Calculated properties

formula, symmetry, theory, incompressibility [GPa], lab value
BrDyGaI3, P21/c, r2SCAN+rVV10, 13, -
monoclinic tungsten trioxide, P21/c, r²SCAN, 38, bulk modulus = 27 GPa